Computed values

HSE06 run on α-quartz SiO2 (P3221), Hf on Si's site next to interstitial Li, charge 0, spin 1/2, about C2 symmetry, nucleus: Hf with 4 O at 1.94 to 2.05 Å, part of the defect and with the most spin (remark: this charge is never the stable one) finished: integrated spin magnetization in the atom's Voronoi volume = 0.607 electrons, s-orbital spin population in the atom's PAW sphere = 0.022 electrons, l = 1 component of the spin population in the atom's PAW sphere = 0.001 electrons, Nd↑ − Nd↓ in the atom's PAW sphere = 0.408 electrons
r²SCAN run on monoclinic ZrO2 (P21/c, monoclinic), Be replacing Zr, charge state -2, C1 symmetry finished: average distance between the defect Be atom and 3 neighboring O atoms = 1.551 Å, net μ_spin = 0 μB